surface reaction CC(O)CHC(C)O_ads → CC(O)CHCO_ads + C_ads over Mo(111)
functional: r2SCAN+rVV10//rev-vdW-DF2
remark: not checked against measurements
energy of reaction with all species adsorbed separately: -0.16 eV

hydroxylated monoclinic-phase HfO2(-111) with a terminal OH density of 2.3 nm⁻², a bridging OH density of 2.3 nm⁻² and 2.3 H2O per nm², etch step *Hf + *OH + HBr(g) → *Hf-Br + H2O(g) (HBr turning OH into H2O), 1.31 nm^2 surface supercell
functional: ωB97M-V//r2SCAN+rVV10
remark: not checked against measurements
reaction energy from the separated reactants to the separated products: -0.57 eV
energy change from the separated reactants to the products as adsorbed, desorption not included: -1.69 eV
energy of the desorbed gaseous product relative to its adsorbed state: 1.12 eV

C6* (ring) → C6* (chain) on Rh(211), chain-C6: a chain of bare carbon atoms, ring-C6: a ring of bare carbon atoms
functional: optB88-vdW//rev-vdW-DF2
remark: not checked against measurements
energy of reaction with all species adsorbed separately: -1.28 eV

the reaction CH2NC(CH3)NC* → CHNC(CH3)NC* + H* on Ru(0001)
functional: optB88-vdW//rev-vdW-DF2
remark: not checked against measurements
energy of reaction with all species adsorbed separately: -0.26 eV

vitreous Nb2O5, reaction Nb-O + H2O → Nb-OH + H-O of one molecule with one Nb-O bond, site selected as typical, Nb–O distance 2 Å, first shell of 6 O for the attacked Nb and 2 Nb for the leaving O, Nb–O–Nb = 163°
functional: rev-vdW-DF2 on r2SCAN+rVV10 geometries
remark: the same calculation in r2SCAN+rVV10 missed its lab check on reaction energies; a learned potential made the glass; other bonds change too; the search is unsure in glasses with a metal; the attacked bond doesn't fully break
ΔE_r with respect to the isolated gas molecule and the empty glass host (exothermic if < 0): 0.30 eV

amorphous SiO2 surface with an OH density of 4.1 nm⁻², reaction O-H* + Mo(NMe2)4 → O-Mo(NMe2)3* + HNMe2 (Mo(NMe2)4 = tetrakis(dimethylamido)molybdenum) at a full inhibitor layer of acetic acid (bound by AcOH + OH* → C2H3O2* + H2O; 3.4 per nm²), simulation cell cross-section 1.45 nm²
functional: optB88-vdW//r2SCAN+rVV10
remark: not checked against measurements; one patch of a glass that a learned potential made; the slab has a lower form
reaction energy to the adsorbed products, relative to the separated reactants: -0.80 eV
reaction energy from the separated reactants to the separated products: -0.29 eV

surface reaction Rh(CH2CHCH2)(CO)2(a) → Rh(CO)2(a) + CH2CHCH2(a) on Si-terminated MnP-structured RhSi(011) (axes b < a < c)
functional: optB88-vdW//rev-vdW-DF2
remark: this method puts whole depositions too far uphill
energy of reaction with all species adsorbed separately: -0.54 eV

MoSi2(10-11) surface reaction SiFI* → SiF* + I* (hexagonal crystal structure, Si-terminated slab)
functional: RPBE//rev-vdW-DF2
remark: not checked against measurements; the surface itself rearranges
energy of reaction with all species adsorbed separately: -0.50 eV

the reaction CH2OH* → HCHO* + H* on Al-terminated Al3Ta(110)
functional: rev-vdW-DF2
remark: not checked against measurements
energy of reaction with all species adsorbed separately: 0.01 eV

bare AlN(10-10), reaction Hf(NMe2)4 → Hf(NMe2)3* + NMe2* (dissociative adsorption), 0.93 nm² cell
functional: rev-vdW-DF2//r2SCAN+rVV10
remark: not checked against measurements
reaction energy from separated reactants to product: -4.79 eV
reaction energy for the lowest-energy site found, from separated reactants to product: -5.12 eV

otherwise H-saturated 4H-SiC(000-1), reaction CH3* → CH2* + H* (decomposition of an adsorbed fragment; the group's H moves to a surface C atom that is two bonds from its site) at two neighbouring top atoms (C-CH3 and bare C), periodic surface cell, 0.98 nm²
functional: ωB97M-V//r2SCAN+rVV10 with a CCSD(T) cluster correction
remark: not checked against measurements
energy of reaction: -0.20 eV

N(CH3)2 ligand loss from adsorbed Al(N(CH3)2)(acac) giving surface-bound Al(acac) and N(CH3)2 species on RhAl(110) (Al/Rh-terminated), acac: acetylacetonate
functional: r2SCAN+rVV10//rev-vdW-DF2
remark: this method puts whole depositions too far uphill
energy of reaction with all species adsorbed separately: 0.49 eV

dimerized Si(100)-(2×1) surface saturated with one H atom per dimer atom, reaction Hf(MeCp)2Me2 → Hf(MeCp)2Me* + Me* (opening one of the surface's Si-Si bonds; Hf(MeCp)2Me2 = dimethylbis(methylcyclopentadienyl)hafnium), simulation cell cross-section 1.18 nm²
functional: HSE06-D3(BJ)//r2SCAN+rVV10
remark: not checked against measurements; a structure isn't fully relaxed
reaction energy to the adsorbed products, relative to the separated reactants: -0.66 eV

elementary step acac* + H2O* -> Hacac* + OH* on the Ir(211) surface, Hacac: acetylacetone (enol), acac: acetylacetonate
functional: RPBE//rev-vdW-DF2
remark: not checked against measurements
energy of reaction with all species adsorbed separately: 0.02 eV

the reaction WBr* + H* → W* + HBr* on Si-terminated tetragonal WSi2(112)
functional: r2SCAN+rVV10//rev-vdW-DF2
remark: this method puts whole depositions too far uphill
energy of reaction with all species adsorbed separately: 3.16 eV

the reaction CH2CO* → CH2C* + O* on Si-terminated IrSi(011) (axes b < a < c)
functional: rev-vdW-DF2
remark: not checked against measurements
energy of reaction with all species adsorbed separately: 0.86 eV

bare TiN(100), reaction Mo(PhEt)2 → C16H19Mo* + H* (by C-H scission, on the surface's metal atoms; Mo(PhEt)2 = bis(ethylbenzene)molybdenum) at a full inhibitor layer of bis(dimethylamino)dimethylsilane (bound by SiMe2(NMe2)2 → SiC4H12N* + C2H6N*; 1.1 per nm²), less one molecule per cell,, 1.78 nm² cell
functional: rev-vdW-DF2//r2SCAN+rVV10
remark: not checked against measurements; a structure isn't fully relaxed
reaction energy to the adsorbed products, relative to the separated reactants: -2.07 eV

clean Si(001)-(2×1) surface, reaction SiHCl(g) → SiHCl* (addition to dangling bonds; the Si atom bridges the two sites) at neighbouring atoms of two dimers in one row (bare Ge and bare Ge), periodic surface cell, 2.36 nm²
functional: rev-vdW-DF2//r2SCAN+rVV10
remark: not checked against measurements; a state with two lone dangling bonds may have a lower, spin-polarized form
reaction energy from separated reactants to product: -2.25 eV

CH3CHCH* dissociation to CH3CCH* + H* at the (110) surface of tungsten
functional: rev-vdW-DF2
remark: not checked against measurements
energy of reaction with all species adsorbed separately: -1.36 eV

amorphous TiO2 with 4.1 OH per nm², reaction O-H* + Si(nPr)(OMe)3 → O-Si(nPr)(OMe)2* + MeOH (Si(nPr)(OMe)3 = trimethoxy(propyl)silane), 1.46 nm² cell
functional: rev-vdW-DF2//r2SCAN+rVV10
remark: not checked against measurements; one patch of a glass that a learned potential made
reaction energy to the adsorbed products, relative to the separated reactants: -0.57 eV
reaction energy from the separated reactants to the separated products: -0.19 eV
annealed-surface reaction energy, separated reactants to separated products: -0.39 eV
energy cost of desorbing the volatile by-product: 0.38 eV

amorphous Al2O3 surface with an OH density of 7.2 nm⁻², reaction O-H* + AlMe2(OiPr) → O-AlMe(OiPr)* + CH4 (AlMe2(OiPr) = isopropoxodimethylaluminium) at a full inhibitor layer of aniline (bound by aniline + OH* → C6H6N* + H2O; 4.5 per nm²), less one molecule per cell,, simulation cell cross-section 1.11 nm²
functional: ωB97M-V//r2SCAN+rVV10
remark: not checked against measurements; one patch of a glass that a learned potential made; other bonds change too; the slab has a lower form
reaction energy to the adsorbed products, relative to the separated reactants: -1.59 eV
reaction energy from the separated reactants to the separated products: -2.74 eV

conversion of adsorbed Ti(CH3)Cl3 and adsorbed SiI3 into adsorbed Ti(CH3)Cl2 and adsorbed SiClI3 on Si-terminated C54-TiSi2(111)
functional: r2SCAN+rVV10//rev-vdW-DF2
remark: this method puts whole depositions too far uphill; a pose that displaces a surface atom is lower
energy of reaction with all species adsorbed separately: 1.17 eV

Mo(NH2)(HF)F5* → Mo(NH2)F5* + HF* on the Mo/N-terminated β-Mo2N(001) surface
functional: rev-vdW-DF2
remark: this method puts whole depositions too far uphill
energy of reaction with all species adsorbed separately: -0.21 eV

the reaction NbH3Cp2* + H* → NbH3(Cp)* + CpH* on Si-terminated NbSi2(10-12)
functional: optB88-vdW//rev-vdW-DF2
remark: this method puts whole depositions too far uphill; the surface itself rearranges
energy of reaction with all species adsorbed separately: -1.31 eV

the reaction CHCHCHCHCHO* + O* → CCHCHCHCHO* + OH* on Ni(111)
functional: optB88-vdW//rev-vdW-DF2
remark: not checked against measurements
energy of reaction with all species adsorbed separately: 0.18 eV

hydroxylated monoclinic ZrO2(-111) with 4.5 bridging OH/nm², reaction OH* + EtSH → SEt* + H2O (surface group's replacement), periodic surface cell, 1.33 nm²
functional: ωB97M-V//r2SCAN+rVV10
remark: not checked against measurements; the product isn't quite the equation's
reaction energy from separated reactants to separated products: -0.21 eV
E_rxn with the gaseous product still adsorbed, relative to the separated reactants: -1.25 eV
energy needed to release the adsorbed product into the gas phase: 1.04 eV

SiCl3F_ads → SiCl3_ads + F_ads on silicon-terminated NiSi2(111)
functional: RPBE//rev-vdW-DF2
remark: not checked against measurements
energy of reaction with all species adsorbed separately: -0.64 eV

clean Ti(0001), etch step ClF3(g) → Cl (on 3 Ti) + 3 F (each on 3 Ti) (ClF3 breaking its Cl-F bond), 1.19 nm^2 surface supercell
functional: r2SCAN+rVV10
remark: not checked against measurements; r2SCAN+rVV10's magnetism here may be an artefact
reaction energy relative to the separated reactants: -18.39 eV

reaction Al(N(CH3)2)(iPr-amd)* → Al(iPr-amd)* + N(CH3)2* on Al/Co-terminated CoAl(110), iPr-amd: N,N'-diisopropylacetamidinate
functional: r2SCAN+rVV10//rev-vdW-DF2
remark: this method puts whole depositions too far uphill; the slab's lower magnetic state isn't used
energy of reaction with all species adsorbed separately: -0.06 eV

amorphous Si36F8O68 representing fluorosilicate glass (SiOF) with 7 at.% F, reaction Si-O + NH3 → Si-NH2 + H-O of one molecule with one Si-O bond, site selected as typical, Si–O distance 1.62 Å, first shell of 4 O for the attacked Si and 2 Si for the leaving O, Si–O–Si = 141°
functional: PBE0-D3(BJ) on r2SCAN+rVV10 geometries
remark: the same calculation in r2SCAN+rVV10 missed its lab check on reaction energies; the glass is a bond-switching model
ΔE_r with respect to the isolated gas molecule and the empty glass host (exothermic if < 0): 0.72 eV

clean Cu(111), reaction CH3S* → CH3* + S* at a full inhibitor layer of methanethiol (bound by MeSH → CH3S* + ½ H2; 6.1 per nm²), simulation cell cross-section 1.48 nm²
functional: rev-vdW-DF2//r2SCAN+rVV10
remark: r2SCAN+rVV10 missed its lab check on layers' densities and losses; other bonds change too; the products may lie far above their lowest places
energy of reaction to the adsorbed products: 0.56 eV

conversion of the ring species cyclo[C(CH2CH3)CH2CH2CH2CH]* to cyclo[C(CH2CH3)CH2CH2CHCH]* with release of H* onto Ni/Si-terminated NiSi(111)
functional: r2SCAN+rVV10//rev-vdW-DF2
remark: not checked against measurements
energy of reaction with all species adsorbed separately: -0.83 eV